Computed values

We ran HSE06 on C on O's site in ZrO2 (space group Pca21) (on the 4a site with 3 Zr + 1 O neighbours at a mean 2.23 Å) and found that its distance from the C atom to its nearest neighbour, O (charge 0) is 1.52 Å, its displacement of the C atom from the lattice site (charge 0) is 0.60 Å, its distance from the C atom to its nearest neighbour, Zr (charge -2) is 2.08 Å and its displacement of the C atom from the lattice site (charge -2) is 0.48 Å.